r2SCAN+rVV10 predicts that a substrate-free ZrO2 film 3 cation layers thick, cut parallel to the (001) plane of the tetragonal P42/nmc crystal (indexed on a 3.6 × 3.6 × 5.2 Å cell, bare) (remark: this method missed its lab check) has a change from the bulk in the spacing between cation layers 1 and 2 (counted from the surface, mean of both faces) of 2.1 %.
r2SCAN+rVV10 gives a free-standing (011) film of 7 cation layers cut from polar orthorhombic (Pca21) HfO2 (polar axis c, bare) (remark: this method missed its lab check; it may have no barrier to the lower form; only metastable) a change from the bulk in the spacing between cation layers 1 and 2 (counted from the polarization's positive face) of -24.2 %, a change from the bulk in the spacing between cation layers 2 and 3 (counted from the polarization's positive face) of 13.5 %, a change from the bulk in the spacing between cation layers 3 and 4 (counted from the polarization's positive face) of -1.3 %, a change from the bulk in the spacing between cation layers 4 and 5 (counted from the polarization's positive face) of -1.9 %, a change from the bulk in the spacing between cation layers 5 and 6 (counted from the polarization's positive face) of 8.9 % and a change from the bulk in the spacing between cation layers 6 and 7 (counted from the polarization's positive face) of -15.6 %.